First-principles data

When Ru2IrNi2Al5 in P4mm, No. 99 (-3% [100] uniaxial strain) is calculated with hybrid DFT (HSE06), the N(E) within ~0.2 eV of E_F is 0.275 states/eV per atom. When Nb2Ru6B in Fm-3m, No. 225 is calculated with DFT-PBEsol, the N(E) within ~0.2 eV of E_F is 0.696 states/eV per atom, the modulus of rigidity (Hill average) is 149.7 GPa, the Hill-averaged Young's modulus is 384.6 GPa, the elastic stiffness c11 is 457.9 GPa, the elastic stiffness c12 is 217.2 GPa and the elastic stiffness c44 is 173.3 GPa. We ran DFT (r2SCAN) on La3MnSb in P4mm, No. 99 and found that its N(E) within ~0.2 eV of E_F is 0.635 states/eV per atom. When GaPbS in R-3m, No. 166 is calculated with r2SCAN+rVV10, the N(E) within ~0.2 eV of E_F is 0.571 states/eV per atom. We ran DFT (LDA) on NbAl3 in P4/mmm, No. 123 and found that its N(E) within ~0.2 eV of E_F is 0.429 states/eV per atom and its average Fermi velocity is 5.940 10⁵ m/s. We ran BEEF-vdW on La4IrZn3 in P4/mmm, No. 123 and found that its N(E) within ~0.2 eV of E_F is 0.856 states/eV per atom. We ran optPBE-vdW on Ca2Pd3Si in R-3m, No. 166 (-1% (11-20) biaxial strain) and found that its N(E) within ~0.2 eV of E_F is 0.318 states/eV per atom, its strain energy E_s is 2.210 meV atom⁻¹ and its mean in-plane stress (negative in compression) is -1.906 GPa. We ran HISS on TiP-type MoC (P = 4 GPa) and found that its N(E) within ~0.2 eV of E_F is 0.249 states/eV per atom.